{"compound": "Fm-3m HoN(100) on P42/mnm MnF2(110)", "method": "r2SCAN+rVV10", "work of separation [J/m²]": 0.695, "shortest distance across [Å]": 2.34, "interface dipole [eV]": -0.0536}